zinc silicon nitride [R3m], neutral silicon-on-zinc antisite defect (Si_Zn), 28-atom cell, μi = μi(pure element) by PBEsol+D3(BJ) (remark: doubtful: it includes the strain energy of another functional's geometry) => ΔEf -1.1 eV
In2SnTe [I-42d], neutral indium-on-tin antisite defect (In_Sn), 32-atom cell, μi = μi(pure element) by PBEsol => ΔEf 0.7 eV
kesterite copper zinc tin sulfide, neutral copper vacancy (V_Cu) (site 2 of 2), 32-atom cell, μi = μi(pure element) by LDA (remark: doubtful: it includes the strain energy of another functional's geometry) => ΔEf 1.1 eV
IrO6RhSr [P312], neutral hydrogen in an interstitial position (H_i), 27-atom cell, μi = μi(pure element) by r2SCAN+rVV10 (remark: doubtful: it includes the strain energy of another functional's geometry) => ΔEf -1.3 eV
CN4NbZr4 [Cm], neutral zirconium vacancy (V_Zr) (site 1 of 4), 30-atom cell, μi = μi(pure element) by PBEsol => ΔEf 3.8 eV
ordered Ga0.8Al0.2P0.8As0.2 [I-4], neutral lithium in an interstitial position (Li_i), 30-atom cell, μi = μi(pure element) by PET-MAD-S 1.6+D3(BJ) (machine-learned potential) => ΔEf -0.5 eV
NaCaIrH6 [F-43m], neutral H vacancy, 72-atom cell, from the pure elements by r2SCAN+D3(BJ) (remark: doubtful: it includes the strain energy of another functional's geometry) => ΔEf 1.7 eV
Ca2CuN2 [I4/mmm], neutral nitrogen-on-copper antisite defect (N_Cu), 25-atom cell, μi = μi(pure element) by PBEsol => ΔEf -0.9 eV
Al8CuIrPt2 [C222], neutral aluminum-on-platinum antisite defect (Al_Pt) (next to 8 Al and 2 Ir), 36-atom cell, μi = μi(pure element) by PBEsol => ΔEf 1.5 eV
Sr2TlInI6 [R3], neutral Sr vacancy (site 2 of 2), 30-atom cell, from the pure elements by LDA (remark: doubtful: it includes the strain energy of another functional's geometry) => ΔEf 5.1 eV
IrSiSr [P4/nmm], neutral silicon-on-iridium antisite defect (Si_Ir), 24-atom cell, μi = μi(pure element) by r2SCAN => ΔEf 2.7 eV
ordered CaTe0.75Se0.25 [Pm-3m], neutral tellurium-on-selenium antisite defect (Te_Se), 32-atom cell, μi = μi(pure element) by r2SCAN => ΔEf 0.5 eV
Ga4InIrY [P4/mmm], neutral iridium vacancy (V_Ir), 28-atom cell, μi = μi(pure element) by HSE06 (remark: doubtful: it includes the strain energy of another functional's geometry) => ΔEf 3.1 eV
LaRh4Sc5 [P4/mmm], neutral rhodium vacancy (V_Rh) (site 1 of 2), 40-atom cell, μi = μi(pure element) by PBEsol => ΔEf 2.5 eV
GaHfNV [P-3m1], neutral nitrogen vacancy (Vac_N) (next to 6 V), 32-atom cell, μi = μi(pure element) by r2SCAN => ΔEf 3.4 eV
O4VZr [P2/c], neutral zirconium-on-vanadium antisite defect (Zr_V), 24-atom cell, μi = μi(pure element) by r2SCAN => ΔEf -2.4 eV
Hf5S8Se2 [P3m1], neutral Se vacancy (site 2 of 2), 45-atom cell, from the pure elements by r2SCAN+D3(BJ) => ΔEf 3.9 eV
Nb2NiS6 [C2/m], neutral niobium self-interstitial (Nb_i), 27-atom cell, μi = μi(pure element) by r2SCAN (remark: doubtful: it includes the strain energy of another functional's geometry) => ΔEf -1.0 eV
AsGa3Sb2 [Pmm2], neutral antimony vacancy (V_Sb) (site 2 of 3), 24-atom cell, μi = μi(pure element) by HSE06 (remark: doubtful: it includes the strain energy of another functional's geometry) => ΔEf 3.1 eV
D019 Mg3Y, neutral magnesium self-interstitial (Mg_i), Mg-rich case, periodic cell with 24 atoms by PBEsol => ΔEf 1.5 eV
Mo3S7SeTi [Pm], neutral sulfur vacancy (V_S) (site 7 of 7), 24-atom cell, μi = μi(pure element) by vdW-DF-cx (remark: doubtful: it includes the strain energy of another functional's geometry) => ΔEf 3.6 eV
ordered Mg0.5Cd0.5Te [C2/m], neutral magnesium-on-cadmium antisite defect (Mg_Cd), 48-atom cell, μi = μi(pure element) by MACE-MPA-0 (machine-learned potential) => ΔEf -1.0 eV
ordered CsSrP0.5As0.5 [P4mm], neutral phosphorus-on-arsenic antisite defect (P_As), 24-atom cell, μi = μi(pure element) by vdW-DF2 => ΔEf 0.1 eV
Rh5V3 [Amm2], neutral vanadium-on-rhodium antisite defect (site 3 of 3), Rh-rich case, periodic cell with 32 atoms by optB88-vdW (remark: doubtful: it includes the strain energy of another functional's geometry) => ΔEf 1.8 eV